{"formula": "N diffusion in the Σ9 symmetric tilt grain boundary of fcc Ir with (221) boundary plane and [1-10] tilt axis", "xc": "PBEsol", "remark": "the same calculation in r2SCAN missed its lab check", "segregation energy referenced to the solute's lowest-energy site in bulk Ir (negative values favor segregation) [eV]": -1.39}